Simulation summary

According to DFT (r2SCAN), SrPt$_2$InSn [P4/nmm] has a states at the Fermi level per eV per atom of its element (Sr 4d) of 0.49, a states at the Fermi level per eV per atom of its element (Pt 5d) of 0.31, a states at the Fermi level per eV per atom of its element (In 5s) of 0.052, a states at the Fermi level per eV per atom of its element (In 5p) of 0.65, a states at the Fermi level per eV per atom of its element (Sn 5s) of 0.071 and a states at the Fermi level per eV per atom of its element (Sn 5p) of 0.49.

At the DFT (r2SCAN) level, B₂Pt₈Zn [C2/m, #12] shows a states at the Fermi level per eV per atom of its element (Pt 5d) of 0.43, a states at the Fermi level per eV per atom of its element (Zn 3d) of 0.011 and a states at the Fermi level per eV per atom of its element (B 2p) of 0.16.

According to DFT (r2SCAN), AgAu4Zn15 [P4/mmm] has a states at the Fermi level per eV per atom of its element (Ag 4d) of 0.036, a states at the Fermi level per eV per atom of its element (Au 5d) of 0.049 and a states at the Fermi level per eV per atom of its element (Zn 3d) of 0.006.

At the r2SCAN+rVV10 level, NH$_4$InI$_3$ [Pmm2] shows a states at the Fermi level per eV per atom of its element (N 2p) of 0.00, a states at the Fermi level per eV per atom of its element (H 1s) of 0.002, a states at the Fermi level per eV per atom of its element (In 5s) of 0.40, a states at the Fermi level per eV per atom of its element (In 5p) of 0.093 and a states at the Fermi level per eV per atom of its element (I 5p) of 0.14.

At the DFT (r2SCAN) level, NiAu$_5$In$_4$ [C2/m] shows a states at the Fermi level per eV per atom of its element (Ni 3d) of 0.57, a states at the Fermi level per eV per atom of its element (Au 5d) of 0.090, a states at the Fermi level per eV per atom of its element (In 5s) of 0.098 and a states at the Fermi level per eV per atom of its element (In 5p) of 0.44.

According to DFT (r2SCAN), Ag$_4$PdF$_5$ [I4/m] has a states at the Fermi level per eV per atom of its element (Ag 4d) of 0.038, a states at the Fermi level per eV per atom of its element (Pd 4d) of 0.25 and a states at the Fermi level per eV per atom of its element (F 2p) of 0.063.

According to DFT (r2SCAN), Rb7RhO6 [Ibam] has a states at the Fermi level per eV per atom of its element (Rh 4d) of 1.33 and a states at the Fermi level per eV per atom of its element (O 2p) of 1.08.

At the DFT (r2SCAN) level, Sr$_3$Ir$_2$Sn$_4$ [C2/m] shows a states at the Fermi level per eV per atom of its element (Sr 4d) of 0.45, a states at the Fermi level per eV per atom of its element (Ir 5d) of 0.59, a states at the Fermi level per eV per atom of its element (Sn 5s) of 0.040 and a states at the Fermi level per eV per atom of its element (Sn 5p) of 0.40.

According to DFT (r2SCAN), La$_{11}$Co$_4$Ge$_6$ [C2/m] has a states at the Fermi level per eV per atom of its element (La 5d) of 0.47, a states at the Fermi level per eV per atom of its element (La 4f) of 0.049, a states at the Fermi level per eV per atom of its element (Co 3d) of 0.51, a states at the Fermi level per eV per atom of its element (Ge 4s) of 0.005 and a states at the Fermi level per eV per atom of its element (Ge 4p) of 0.19.

At the DFT (r2SCAN) level, Y$_4$BiSeS$_2$ [P2/m] shows a states at the Fermi level per eV per atom of its element (Y 4d) of 0.56, a states at the Fermi level per eV per atom of its element (Bi 6s) of 0.004, a states at the Fermi level per eV per atom of its element (Bi 6p) of 0.15, a states at the Fermi level per eV per atom of its element (Se 4p) of 0.061 and a states at the Fermi level per eV per atom of its element (S 3p) of 0.045.

According to DFT (r2SCAN), MgRh$_5$ [Cm] has a states at the Fermi level per eV per atom of its element (Rh 4d) of 1.32.

According to DFT (r2SCAN), ScMgSn [P4/nmm] has a states at the Fermi level per eV per atom of its element (Sc 3d) of 1.04, a states at the Fermi level per eV per atom of its element (Sn 5s) of 0.014 and a states at the Fermi level per eV per atom of its element (Sn 5p) of 0.15.

According to DFT (r2SCAN), ordered Ag$_3$In$_{0.5}$Ga$_{0.5}$ [P4/mmm] has a states at the Fermi level per eV per atom of its element (Ag 4d) of 0.050, a states at the Fermi level per eV per atom of its element (In 5s) of 0.11, a states at the Fermi level per eV per atom of its element (In 5p) of 0.50, a states at the Fermi level per eV per atom of its element (Ga 4s) of 0.11 and a states at the Fermi level per eV per atom of its element (Ga 4p) of 0.57.

According to DFT (r2SCAN), La$_2$Cu$_4$GaSn$_3$ [P$\bar{4}$m2] has a states at the Fermi level per eV per atom of its element (La 5d) of 0.62, a states at the Fermi level per eV per atom of its element (La 4f) of 0.093, a states at the Fermi level per eV per atom of its element (Cu 3d) of 0.12, a states at the Fermi level per eV per atom of its element (Ga 4s) of 0.074, a states at the Fermi level per eV per atom of its element (Ga 4p) of 0.35 and a states at the Fermi level per eV per atom of its element (Sn 5s) of 0.029.

At the DFT (r2SCAN) level, V$_2$MnGe [Ama2] shows a states at the Fermi level per eV per atom of its element (V 3d) of 0.53, a states at the Fermi level per eV per atom of its element (Mn 3d) of 0.42, a states at the Fermi level per eV per atom of its element (Ge 4s) of 0.007 and a states at the Fermi level per eV per atom of its element (Ge 4p) of 0.055.

According to r2SCAN+rVV10, AgMo$_6$Se$_6$ [C2/m] has a states at the Fermi level per eV per atom of its element (Ag 4d) of 0.067, a states at the Fermi level per eV per atom of its element (Mo 4d) of 0.46 and a states at the Fermi level per eV per atom of its element (Se 4p) of 0.22.